| compound | space group | system | functional | remark | surface energy [J/m²] |
|---|---|---|---|---|---|
| PtB | P-3m1 | (11-20) surface, 9.2 Å film | DFT-HSE06 | doubtful: it includes the strain energy of another functional's geometry | 1.99 |
| Pb7S2Se2Te3 | P-1 | (110) surface, 8.5 Å film | AM05 | doubtful: it includes the strain energy of another functional's geometry | 0.34 |